DFT results

At the HISS level, an N vacancy near the h-BN/monolayer MoS2 interface (1.8 Å into the h-BN from interface 1, total charge +1, reaction: the N vacancy + H2 → 2 H on its cations) (remark: one path at one site in one model; an end point may not be fully relaxed; may include a change elsewhere in the stack; not checked against measurements) shows a ΔE‡ (forward) of 0.16 eV, a reverse barrier of 2.26 eV and a reaction energy of -2.10 eV. According to ωB97M-V//ωB97X-D3(BJ), the gas-phase ionizing electron–Zr(SiH3)Cl3 collision yielding Cl + Zr(SiH3)Cl2⁺ + 2e with the ion in a rearranged structure (remark: not checked against measurements) has a thermochemical onset at 0 K of 12.17 eV. According to r2SCAN-D4//PBE0-D3(BJ), the gas-phase reaction ZrCl3(NEtMe) → ZrHCl3 + MeN=CHMe (remark: not checked against measurements; the saddle lies below the separated products) has a single-step barrier height in enthalpy at 298 K of 161.6 kJ/mol. At the PBE0-D3(BJ)//ωB97X-D3(BJ) level, gaseous ZnCl(OiPr) (name: chloro(isopropoxo)zinc) (remark: not checked against measurements) shows a vertical ionization potential of 9.61 eV, an adiabatic electron affinity EA_ad of 0.79 eV and a first VDE of the corresponding monoanion of 2.18 eV. According to PBEsol on r2SCAN+rVV10 geometries, a free-standing (110) film of 4 cation layers cut from rutile (P42/mnm) SnO2 (at -2% biaxial strain, bare) (remark: not checked against measurements) has a surface formation energy (mean of both faces, relative to the equally strained crystal) of 1.10 J/m², an energy relative to the bulk rutile (P42/mnm) phase without strain of 422.9 meV per cation, an energy of the equally strained crystal that it was cut from relative to the bulk rutile (P42/mnm) phase without strain of 69.6 meV per cation and an unsigned vacuum potential jump ΔV_vac between opposite faces of 0.01 eV. According to DFT-r2SCAN, Al_i in amorphous HfO2 (for q = +3, averaged over cells with only the lowest-energy site of each counted) (remark: a learned potential made the glass) has a net Bader charge of Al of 2.59 e and a total spin magnetic moment of 0 μB. According to HSE06 ΔSCF on r2SCAN+rVV10 geometries, a C atom (bonded to H, C and S; one of 2 alike) of intact adsorbed thiophene on hydroxylated m-HfO2(-111) with terminal and bridging OH coverages of 2.3 and 2.3 nm⁻² (adsorbed at a surface density of 0.76 × 10¹⁴ per cm²) (remark: its lab check passed, but had no case like this) has an E_B(C 1s) (adsorbate-free surface E_vac = 0, calibrated to one experimental line) of 290.15 eV. According to DFT-r2SCAN, the N_{O}–F_{O} complex in alpha-alumina (lowest-energy configuration for each charge state) (remark: the supercell may bias an open shell's anisotropy; not checked against measurements) has a lowest principal value of the elastic dipole tensor for q = +1, E_F = E_VBM (positive = expansive) of -0.6 eV, an intermediate principal component of the defect elastic dipole in charge state +1, Fermi energy at the valence-band maximum, positive for a defect that expands the host of 6.6 eV and a maximum principal elastic dipole, charge +1, E_F − E_VBM = 0 (positive for expansion) of 12.6 eV. At the BEEF-vdW on rev-vdW-DF2 geometries level, an ordered monolayer of the silanetriol C2H8O3Si (O-H* + R-Si(OH)3 → O-Si(OH)2R* + H2O, R = ethyl) on α-cristobalite SiO2(101) with 4.9 single silanols per nm² (remark: not checked against measurements; the silanes aren't cross-linked; a small difference, which magnifies errors) shows a differential reaction energy per molecule from 2.45 to 4.90 molecules/nm² (negative = favorable) of -0.4 eV. At the DFT-r2SCAN level, Ni at the Σ5 (310)[001] symmetric tilt grain boundary in fcc Rh (1.09 solute atoms per nm²) (remark: this method missed its lab check) shows an energy change on moving the solute from its most stable bulk Rh site to the most stable segregation site (negative if bound) of -0.16 eV. At the harmonic transition-state theory on rev-vdW-DF2 level, CHCHO* dissociation into HCO* and CH* on Cu(111) (remark: this method missed its lab check on barriers) shows a log10(k_f/s⁻¹) at 200 °C of -6.3, a log10(k_f/s⁻¹) at 300 °C of -2.9, a log10(k_f/s⁻¹) at 400 °C of -0.6 and a log₁₀(k_−1/s⁻¹), reverse step, per site with θ = 1 for each reacting adsorbate, T = 300 °C of 11.4. According to ωB97M-V/SMD//B3LYP-D4, the aqueous cleavage of the Hf-N bond of Hf(NH2)3-NHHf(NH2)3 (a cluster model of a nitrogen-rich nitride of Hf) by HF (microsolvated by 3 extra waters, 1 mol/L etchant, metal binds the entering ligand first) (remark: this method missed its lab check; includes the metal's uptake of water; the metal may hold too few waters; forms with a further bridge, which can be much lower, were left out) has an electronic complexation energy (reactant complex minus separated reactants) of -494.3 kJ/mol, a ΔE_elec of TS1 (Hf-F formation) vs. separated reactants of -491.6 kJ/mol, a relative electronic energy of the intermediate with the bond uncleaved and a new ligand other than water at the metal center (separated reactants = 0) of -560.2 kJ/mol, an electronic energy change from the isolated reactants to transition state 2 (Hf-N bond dissociation) of -507.5 kJ/mol and an electronic energy of the post-reactive complex measured from the reactants at infinite separation of -517.5 kJ/mol. At the r2SCAN-D4//ωB97X-D3(BJ) level, dissociative electron attachment to gas-phase PtH2 yielding H⁻ and PtH (remark: not checked against measurements; includes a large, rough spin-orbit shift) shows a thermochemical onset at 0 K of 2.52 eV. At the DD-RSH-CAM level, Ce_{Zr} in zirconia in P42/nmc, #137 (remark: less sure for a partly filled d or f shell; not checked against measurements) shows an acceptor ionization energy (1−/0) of 4.34 eV and an E_c − ε(1−/0) of 2.33 eV. According to DFT-r2SCAN, an O atom (bonded to 3 In and 1 Zn at 1.94 to 2.16 Å) in amorphous In-Ga-Zn oxide (In:Ga:Zn = 1:1:4) (defect-free, quenched sample 2) (remark: such values missed their lab check; a learned potential made the glass) has a ¹⁷O QCC (C_Q) of 1.67 MHz and an electric field gradient asymmetry parameter of 0.21. At the r2SCAN+rVV10 level, RuO4 adsorbed on a full inhibitor layer of acetylacetone (enol) (bound by Hacac + NH2* → C5H7O2* + NH3; 3.4 per nm²), less one molecule per cell, on a-Si3N4 slab terminated by NH2 (4.3 nm⁻²) and NH (4.3 nm⁻²) (surface cell area 1.16 nm²) (remark: not checked against measurements; one patch of a glass that a learned potential made; the slab has a lower form) shows an energy of molecular adsorption, with negative values meaning bound of -0.63 eV. At the PBE0-D3(BJ)/SMD//B3LYP-D4 with 12 explicit outer waters level, the aqueous equilibrium [MoO3(OH)]⁻ + C2H2O4 ⇌ [MoO2(C2O4)(OH)(H2O)]⁻ (ligand, in any protonation state: oxalate) (remark: not checked against measurements, and ωB97M-V/SMD's mean absolute error on binding constants is 1.8 log units) shows a logarithmic equilibrium constant log K at 25 °C of 3.2. At the DFT-r2SCAN level, the F-doped Σ9 (114)[1-10] symmetric tilt grain boundary in bcc Mo (interstitial dopant, areal concentration 1.19×10¹⁸ m⁻²) shows a shortest F-Mo contact of 2.19 angstrom, a F solute Bader net charge of -0.82 e and a GB expansion along the plane normal, referenced to the clean GB of 0.09 angstrom. According to r2SCAN + T-matrix and Boltzmann transport, Sc_{Si} in 4H-silicon carbide (4H polytype, quasicubic silicon site, -1 charge state, defect density 1 × 10²⁰ cm⁻³, without phonon-electron scattering, orientational average) (remark: this method missed its lab check on dopants that give free carriers; the defect's scattering is probably a little low) has a 200 K lattice thermal conductivity of 374 W m-1 K-1, a 400 K lattice thermal conductivity of 153 W m-1 K-1 and a 600 K lattice thermal conductivity of 101 W m-1 K-1. According to rev-vdW-DF2, solid Mo(C5H12N2S)2(CO)4 (C5H12N2S has SMILES CN(C)C(=S)N(C)C) (molecular crystal, space group P-1, 2 formula units per primitive cell) has a calculated density of 1.541 g cm⁻³. At the r2SCAN+rVV10 level, Re on W's site beside O on Se's site in free-standing monolayer 2H-WSe2 (remark: such values missed their lab check) shows an ε(0/1+) − E_v of 0.90 eV, a donor ionization energy (0/1+) of 0.80 eV, a charge-state transition energy E(+1/0) on the absolute vacuum scale of -4.44 eV, an acceptor ionization energy (1−/0) of 1.78 eV, an E_c − ε(1−/0) of -0.08 eV and a charge-state transition energy E(0/-1) on the absolute vacuum scale of -3.56 eV. According to LC-ωPBE-D3(BJ)/SMD//B3LYP-D4, the aqueous cleavage of the Ge-O bond of GeH2(GeH3)-OH (a cluster model of germanium) by F⁻ (3 additional explicit water molecules, 1 M etchant, associative pathway, not the lowest path found) (remark: this method missed its lab check; rough, as a constrained structure stands in for a saddle) has a Δ‡G at 25 °C (greatest increase from the reactants or any preceding local minimum) of 89.0 kJ/mol. At the CCSD(T)//ωB97X-D3(BJ) level, the gas-phase dissociative electron attachment e⁻ + Si(O)H2 → SiH2 + O⁻ (remark: not checked against measurements) shows a thermochemical onset at 0 K of 4.85 eV. According to DFT-r2SCAN, an O atom (bonded to 2 In and 1 Ga; 1.96 Å from the defect) at interstitial H (charge -1; as a hydroxyl; nearest metals Zn at 2.6 Å, In at 2.8 Å, Ga at 2.9 Å, Ga at 2.9 Å and In at 3.1 Å) in InGaZnO4 (amorphous, low density, 5.53 g/cm³) (remark: such values missed their lab check; a learned potential made the glass; it may ionize in a larger cell; metals trap two of the electrons, and in HSE06 such forms are almost never as stable as charge +1) has a ¹⁷O QCC (C_Q) of 4.37 MHz and an electric field gradient asymmetry parameter of 0.49. At the LAK level, a substitutional Y_Hf defect in an o-Hf0.5Zr0.5O2 stack with TiN(111) contacts on both sides and 5.6×10¹⁴ cm⁻² of additional O (z = 2.9 Å from the electrode's outer plane, interface 1, 7 O coordination, 6.3×10¹³ cm⁻²) (remark: one site in one model) shows a defect-to-electrode electron transfer (Bader charge analysis) of -0.39 and a Bader charge on Y of 2.18 e. At the RPBE level, Cr3Si-type Mo3Al (remark: not checked against measurements) shows a squared Drude plasma energy of 16.0 eV². According to r2SCAN+rVV10//rev-vdW-DF2, atomic Si adsorbed on Al/Rh-terminated RhAl(110) (remark: the same calculation in rev-vdW-DF2 missed its lab check) has a reaction energy of formation from gaseous SiH4 and gaseous H2 of -0.41 eV. According to ωB97M-V/C-PCM//B3LYP-D4, the aqueous cleavage of the Ga-N bond of Ga(OH)2(H2O)-NHGa(OH)2(H2O) (a cluster model of GaN) by OH⁻ (3 further explicit waters, etchant at 1 mol/L, hydrolysis) (remark: this method missed its lab check; the metal has fewer neighbors than in many solids, so may react far more easily than its film; the metal may hold too few waters; ωB97M-V's barriers on metals are below measured ones; forms with a further bridge, which can be much lower, were left out) has a Δ‡G at 25 °C (greatest increase from the reactants or any preceding local minimum) of 59.6 kJ/mol and a log10 of the Eyring rate constant per bond (s⁻¹) at 25 °C and 1 M etchant of 2.4. At the ωB97M-V without VV10//ωB97X-D3(BJ) level, gaseous SiMe3(SH) (name: trimethyl(sulfanyl)silane) (remark: not checked against measurements) shows an isotropic static electronic polarizability of 12.9 Å^3. According to PBE0-D3(BJ)//ωB97X-D3(BJ), the gas-phase dissociative electron attachment e⁻ + HfMeF3 → HfF3 + CH3⁻ (remark: not checked against measurements) has a thermochemical onset at 0 K of 3.44 eV. According to RPBE on rescaled r2SCAN geometries, a free-standing 0.71 nm thick (100) film of CoSi2 in Fm-3m (5 atomic layers, both faces Si-terminated, with 7.1 N atoms/nm² adsorbed in an ordered layer on the top face) (remark: not checked against measurements) has an E_ads per N atom (vs. ½ N2, negative = exothermic, ZPE excluded) of -0.42 eV. At the rev-vdW-DF2 level, adsorbed C2H2 on bare Ir(111) (molecular adsorption, coverage 0.98 nm⁻²) (remark: the same calculation in r2SCAN+rVV10 missed its lab check) shows an adsorption energy (negative if bound) of -2.92 eV.